TASK gives a SH-treated C dangling bond (Si3 back-bonded) near the SiO2/4H-SiC interface on the polar faces (1.0 Å into the 4H-SiC from interface 2, the C face, (000-1), of 4H-SiC against SiO2) (remark: one site in one model; one charge is only metastable; a lower structure may be missing; a nearby site is lower; a lower state of another sort isn't counted; its depth differs with its charge; the same calculation in HSE06 missed its lab check) a +1/0 trap level above the valence band edge of 4H-SiC of -0.11 eV.
optB88-vdW//rev-vdW-DF2 gives Ir(hfac)(CO)2* → Ir(hfac)(CO)* + CO* on Ir(211) with 2.2 Si atoms nm⁻² preadsorbed (1.82 nm² cell, hfac: hexafluoroacetylacetonate) (remark: the same calculation in rev-vdW-DF2 missed its lab check on clean surfaces' barriers; it binds differently on the clean surface) a difference in gas-referenced transition-state energy between the covered and clean surfaces (covered − clean) of 0.78 eV.
PBEsol on HSE06 geometries predicts that a Li_{Mg} center in magnesium oxide (charge +1, spin 1, about Cs symmetry, nucleus: O with 5 Mg at 2.07 to 2.11 Å and 1 Li at 2.09 Å, 2.97 Å from the atom with the most spin) (remark: HSE06, which gave the structure, may spread the hole too far) has an isotropic ¹⁷O HFCC of -1.06 MHz, an anisotropic ¹⁷O hyperfine coupling constant b (A∥ = a + 2b) of -2.84 MHz, an e²qQ/h for ¹⁷O of -0.67 MHz and a spin density integrated over the atom's Voronoi cell of 0.082 electrons.
r2SCAN+rVV10 predicts that the band of the bend of CH bonded to two C and Hf (the 6th highest in wavenumber of 6 such; 3 modes per cell) at the reacting site before the step O-Hf(C5H5)(NMe2)(OH)* + H2O → O-Hf(C5H5)(OH)2* + HNMe2 (earlier: HfCp(NMe2)3 binds at O-H and loses NMe2 as HNMe2, then H2O replaces the grafted group's NMe2 with OH, releasing HNMe2) on SiO2(101) (α-cristobalite, 4.9 single silanols/nm²) (1.6 nm² cell) (remark: such values missed their lab check in r2SCAN+rVV10) has a lowest harmonic frequency in the band of 811 cm-1, a maximum harmonic wavenumber among the band's modes of 832 cm-1, a harmonic wavenumber ν̃ probed by a surface-normal electric field of 815 cm-1 and a ν̃_harm for in-plane polarised light of 820 cm-1.
HSE06 on r2SCAN geometries gives a Ga atom (bonded to 4 O and 1 H; to 4 O without the defect; 2.09 Å from the defect) at interstitial H (charge -1; as H on metal; nearest metals In at 1.8 Å, Ga at 2.1 Å, In at 2.7 Å, In at 2.9 Å and In at 3.3 Å) in amorphous In-Ga oxide (In:Ga = 3:1) (remark: such values missed their lab check; a learned potential made the glass; usually not the lowest form at this charge) a ⁷¹Ga QCC (C_Q) of 16.7 MHz.
r2SCAN+rVV10//rev-vdW-DF2 gives the reaction TiCl4(g) + 11/2 SiH4(g) → TiSi2(s) + 1/2 SiCl2(g) + 3 SiH3Cl(g) + 13/2 H2(g) (remark: this method missed its lab check, putting depositions too far uphill) a ΔE_elec of reaction of 0.68 eV, a free energy change of the reaction at 200 °C, 1 bar of each gas of -1.34 eV, a free energy change of the reaction at 300 °C, 1 bar of each gas of -1.72 eV and a free energy change of the reaction at 400 °C, 1 bar of each gas of -2.12 eV.
HSE06 on r2SCAN geometries predicts that the O atom (of those within 4 Å) whose 1s level changes most at interstitial H (charge -1) in amorphous In-Zn oxide (In:Zn = 1:2) (remark: such values missed their lab check; a learned potential made the glass; some sites may ionize in a larger cell; some sites aren't minima in HSE06; some sites include a lasting rearrangement of the glass; most sites probably have a lower form) has a mean absolute ¹⁷O NQCC (C_Q) of 28 oxygen sites of 3.17 MHz, a minimum absolute nuclear quadrupole coupling constant C_Q of oxygen-17 among 28 sites of 1.12 MHz, a largest absolute ¹⁷O NQCC (C_Q) of 28 oxygen sites of 6.35 MHz, a 1σ spread in the magnitude of C_Q(¹⁷O) across 28 sites of 1.41 MHz, a mean magnitude of the ¹⁷O quadrupolar coupling constant C_Q over the 10 sites coordinated by 2 In and 2 Zn of 3.01 MHz and a mean absolute value of C_Q(O-17) over the 3 sites bonded to 3 In of 5.81 MHz.
r2SCAN+rVV10 on r2SCAN geometries gives interstitially incorporated Ga in amorphous ZrO2 (mean over cells' lowest sites) (remark: not checked against measurements; a learned potential made the glass; a charge between them is left out, as it didn't stay on the guest) a (3+/+) defect level above the top of the valence band of 3.06 eV.
r2SCAN meta-GGA gives interstitial hydrogen diffusion in Ta4N3 in I4/mmm (at the highest saddle for diffusion in three dimensions, H next to 2 Ta and 2 N) (remark: rough, from a coarse k-mesh) a relaxation volume ΔV_rel of 4.7 Å3.
rev-vdW-DF2 gives the band of the C-C stretch of CH bonded to two C and Ru (mixed with the skeletal bend at CH bonded to two C and Ru; C-C stretch of CH2 bonded to two C; the lower in wavenumber of 2 such; one mode per cell) at the reacting site after the step Ru(chd)(CO)3 → Ru(chd)(CO)2* + CO (chd = 1,3-cyclohexadiene) on β-Si3N4(0001) with 6.0 NH2/nm² and 6.0 NH/nm² (1.5 nm² cell) (remark: not checked against measurements; the product may have lower forms) a surface-normal component of the infrared intensity per cell of 0.7 km/mol.
ωB97M-V/C-PCM//B3LYP-D4 predicts that strained SiO2 cluster model Si(OH)2O(SiH2O)2 (ring), Si-O bond of Si(OH)2-O, aqueous cleavage by HF with HCl (3 further explicit waters, etchant at 1 mol/L, its parts already together, associative path) (remark: this method missed its lab check; in ωB97M-V/SMD it lies below a neighboring minimum, so is no barrier from that side; the vibrations don't confirm a saddle) has a relative Gibbs energy of TS2 (hydrogen transfer, 25 °C, separated reactants as zero) of 52.2 kJ mol⁻¹.
HSE06 on r2SCAN+rVV10 geometries gives 2H-MoSe2 (P63/mmc) with Re on 4.17% of the Mo sites (6.7×10²⁰ cm⁻³) (bulk layered crystal, periodic array of neutral dopants, at the undoped r2SCAN+rVV10 lattice, no spin-orbit coupling) (remark: not checked against measurements) an energy of the conduction valley at 0.25 of the way from K to H relative to the band edge in the undoped host of 0.170 eV, a doped-minus-undoped energy of the conduction valley at 0.25 of the way from K to H relative to the conduction band edge of -0.040 eV, an E_VBM − Ev(K) in the undoped host of 0.272 eV and a change in the K-point valence valley depth below the VBM due to doping of -0.010 eV.
HSE06 on r2SCAN geometries predicts that an extra W atom in hydrogenated amorphous silicon carbide (SiC:H) with 42% H (charge +2, Fermi level at mid-gap, mean over cells' lowest sites) (remark: not checked against measurements; the glass is a bond-switching model) has a solution energy relative to an isolated W atom of -1.81 eV.
r2SCAN-D4/SMD//B3LYP-D4 predicts that In–As bond cleavage in In(OH)2(H2O)-AsH2 (a cluster model of InAs) by HBr in aqueous solution (3 further explicit waters, etchant at 1 mol/L, its parts already together, a path on which the metal first binds the new group) (remark: this method missed its lab check; includes the metal's uptake of water; the metal may hold too few waters) has a free energy of intermediate 2, with the bond unbroken and a new non-aqua ligand on the metal centre, relative to the isolated reactants at 25 °C of -26.0 kJ mol⁻¹ and a ΔGPC relative to isolated reactants (T = 25 °C) of -22.9 kJ mol⁻¹.
r2SCAN meta-GGA gives an extra Ni atom in phosphosilicate glass with one P to eight Si (charge 0, mean over cells) (remark: the glass is a bond-switching model; an electronic state is unsure) an atoms-in-molecules charge of Ni at the migration TS of 0.31 e, a total spin moment at the transition state (TS) of the hop of 0.7 Bohr magnetons, a closest-atom distance from Ni in the transition-state configuration for migration of 1.92 angstrom and a strain energy of the amorphous host at the migration saddle point of 1.29 eV.
HSE06 hybrid DFT gives the F_{N}-Ca_{Ga} associate in gallium nitride (in its lowest form at each charge) (remark: it may have changed its form; a charge isn't stable at this strain; not checked against measurements) a (+1/-1) charge transition level above the VBM at +2% biaxial strain in the (001) plane of 3.058 eV.
r2SCAN meta-GGA gives Bi at the Σ3 (112)[1-10] symmetric tilt grain boundary of bcc Mo (substituting on the most open Mo site, one solute atom per 0.73 nm²) (remark: this method missed its lab check) a segregation energy ΔE_seg from a bulk Mo substitutional site (negative if bound) of -0.47 eV.
HISS gives interstitial O near the interface of amorphous HfO2 on monolayer MoS2 (0.1 Å into the monolayer MoS2 from interface 2, bonded to 3 Hf at charge +2, bonded to 3 Hf at charge -2, Fermi level at the VBM of monolayer MoS2, against O2 molecules) (remark: one site in one model; includes a wider rearrangement of the stack; the defect moves or rebonds away from this site; not checked against measurements) a formation energy of the +1 charge state of -0.72 eV and a formation energy of the 0 charge state of -0.60 eV.
rev-vdW-DF2 predicts that two-layer CdI2 in antiparallel alignment with one layer translated half the way from AbC AcB to AbC BaC stacking (sites lettered from the bottom, anions in capitals) (remark: not checked against measurements; sensitive to the choice of valence shells) has an E_tot − E_tot(AbC AcB stacking) of 17.44 meV per unit cell and an interlayer distance between facing atomic planes of 3.553 angstrom.
r2SCAN meta-GGA predicts that vacant O site near the boundary between non-crystalline HfO2 and non-crystalline SiO2 (model 2) (5.3 Å into the amorphous SiO2 from interface 1, total charge 0, reaction: Si-Si + H2O → Si-OH + H-Si) (remark: one path at one site in one model; not checked against measurements) has an energy of the reaction-path starting point relative to the neutral site and H2O at infinite separation of -0.29 eV, an ETS − E(site⁰) − E(H2O, gas) of 0.69 eV and a final-state energy relative to the isolated neutral site and gas-phase H2O of -2.11 eV.
rev-vdW-DF2 gives H loss from adsorbed AlH(CH3)2 to give Al(CH3)2* and H* on the Al/Sc termination of Al3Sc(111) after preadsorption of 8.6 Cl atoms nm⁻² (1.16 nm² cell) (remark: this method missed its lab check on clean surfaces' barriers; the saddle has no imaginary mode on a rigid slab; the layer rearranges into a higher form than its reference, and a lower one may exist; any barrier to entering the layer is left out) a transition-state energy referenced to the vapor-phase reactant of -1.24 eV.
ωB97M-V/C-PCM//B3LYP-D4 predicts that HF2⁻-mediated Al–N bond breaking with NH4⁺ participation in the AlN model compound Al(OH)2(H2O)-NHAl(OH)2(H2O) in water (3 further explicit waters, etchant at 1 mol/L, its parts already together, a path on which the metal first binds the new group) (remark: this method missed its lab check; includes the metal's uptake of water; the metal may hold too few waters; forms with a further bridge, which can be much lower, were left out) has a free energy of the Al–F bond-forming transition state TS1 relative to the isolated reactants at 25 °C of -6.8 kJ mol⁻¹, a relative Gibbs energy of intermediate 1 (bond intact, new group other than H2O on the metal center, 25 °C, separated reactants = 0) of -56.4 kJ mol⁻¹ and a Gibbs energy of the Al–F bond-forming transition state (TS2) at 25 °C measured from the reactants at infinite separation of -27.7 kJ mol⁻¹.
PBEsol on HSE06 geometries gives the C_{O}-C_{O} associate in monoclinic zirconia in P21/c (charge -1, spin 1/2, on the O site with 4 Zr at a mean 2.21 Å and the O site with 3 Zr at a mean 2.09 Å, about C1 symmetry, nucleus: Zr with 5 O at 2.04 to 2.51 Å and 2 C at 2.14 to 2.18 Å, 2.18 Å from the atom with the most spin) (remark: hardly checked against measurements for such a metal; this charge is never the stable one; much of the isotropic part may be the PAW potential's error; the isotropic part is numerically unsure by about 3 MHz; the orbital term is left out, and may be large; the isotropic part lacks core polarization) a ⁹¹Zr isotropic hyperfine coupling constant of 7.69 MHz.
ωB97M-V/SMD//B3LYP-D4 gives the intermediate in the aqueous cleavage of the Si-O bond of Si(CH2CH2CF3)(CH3)2-OSiH3 (a cluster model of a silylated oxide or low-k film) by water (3 further explicit waters, in pure water, associative path; at this point: adduct) a WBI of the Si–O bond to the leaving group of 0.47, an IAO net charge q(Si) of the central atom of 1.54 e and a leaving-oxygen IAO charge of -1.01 e.
r2SCAN molecular dynamics gives the recoil ejection of Cl from the surface of Si(111), with one H on each top Si atom, then modified (added HCl: 2.6 per nm²) (kick along the outward normal to the Cl atom, which has 1 Cl-Si bond to the surface and is outermost, 1.15 nm² cell at 0 K, one trajectory after a recoil of 3.997 eV, the departing fragment being the kicked atoms with any ligands that hung on them, less any that have broken away) a force pulling the departing fragment back at t = 281.07 fs of 0.77 eV/Å.
rev-vdW-DF2 predicts that MoF3* → MoF2* + F* on the Mo/Si-terminated (110) surface of tetragonal MoSi2 has a Mo-F separation at the saddle point for the dissociating bond of 3.03 angstrom, a magnitude of the TS imaginary frequency with the slab atoms held fixed of 54 cm-1, a q_Bader(ads) at the TS of -1.31 e and a ZPE correction to the forward barrier of -0.01 eV.
r2SCAN meta-GGA predicts that Ni on Al's site in alpha-Al2O3 in R-3c (net spin 1 μB at charge 0 and 2 μB at charge -1) (remark: this method missed its lab check) has a (0/-) defect level above the top of the valence band of 1.89 eV and a (0/-) defect level below the bottom of the conduction band of 5.26 eV.
HSE06 hybrid DFT gives a Cr_{Zn} center in zinc-blende ZnS (net spin 3 μB at charge +1 and 4 μB at charge 0) a mass-weighted atomic displacement between the relaxed +1 and 0 charge states of 2.56 amu^½ Å and a largest single-atom relaxation between charge states +1 and 0 of 0.18 angstrom.
r2SCAN+rVV10 gives a substrate-free SnO2 film (tetragonal rutile, P42/mnm) with (100) orientation and 6 layers of cations (2×1 cell, with 3 HF taken up on each face per 30 Å² cell) (remark: not checked against measurements) a mean Bader charge qB of surface OH species shared by 2 metal centres of -0.60 e.
HSE06 on r2SCAN+rVV10 geometries gives 180° domain wall on (010) in ferroelectric orthorhombic Pca2_1 HfO2 with Al substituted for Hf at the wall (with the tetragonal pattern kept and the polar layers in register, at +1% biaxial strain across the polar axis, charge -1, defect at (0, 0, 0) of the non-polar parent's cell, one defect per 53 Å² of wall, wall moving with oxygen staying in its cation tetrahedron) (remark: not checked against measurements) an intrinsic domain-wall motion barrier (no defect) for the same wall area of 0.318 eV.
r2SCAN meta-GGA predicts that Ga at the coincidence interface of Mo(110) with N-terminated TiN(111) (substituting on the most compressed Mo site, one solute atom per 0.98 nm², matched at 14:13 surface cells, rotated by 0.8°, TiN strained by 0.2% and -2.7%) (remark: not checked against measurements; an idealized interface, with no sites tried inside the TiN) has a segregation energy ΔE_seg from a bulk Mo substitutional site (negative if bound) of 1.25 eV.
PBEsol ΔSCF on r2SCAN geometries predicts that the V_{O}-Y_{La} associate in hexagonal lanthanum oxide in P-3m1 (charge +2, on the O site with 4 La at 2.37 to 2.45 Å, atom: Y with 6 O at 2.26 to 2.39 Å, part of the defect) (remark: such values missed their lab check, which had only other elements) has an Y 3d core-level shift with respect to Y_La in the 0 charge state of -0.10 eV.